* fcc Cu, 300 K: r2SCAN (remark: metallic, and in good metals electrons carry most of the heat; the lattice part leaves out scattering by electrons, so may be too high) electronic thermal conductivity from the Wiedemann–Franz law at 300 K 430 W m⁻¹ K⁻¹, κ$_L$ 17 W m⁻¹ K⁻¹, lattice contribution to thermal conductivity in the isotopically pure limit 18 W m⁻¹ K⁻¹, phonon thermal conductivity κ$_{ph}$ in grains of size 100 nm 15 W m⁻¹ K⁻¹, lattice heat diffusivity 5.1 mm²/s, C$_V$ 3.41 MJ/(m³ K), heat-capacity-weighted phonon–phonon linewidth in per cent of frequency 1.4 [measured: thermal conductivity = 401 W/(m K) (300 K)]
* Sr$_2$Bi$_2$O$_7$ (strontium bismuth oxide) (Imma, #74): r2SCAN + SOC (remark: The undoped crystal's own electrons and holes change the coefficient by 10 μV/K or more up to 10¹⁸ per cm³ at 600 K and up to 10¹⁹ at 900 K, and the second set's often at heavier doping and lower temperature too. Those values, of which some even have their sign reversed, hang on the gap, and on giving electrons and holes the same relaxation time. r2SCAN usually makes a gap too narrow. HSE06 gives these bands a gap of 1.71 eV) n$_i$(600 K) 3.7e+16 cm⁻³, n$_i$(900 K) 1e+18 cm⁻³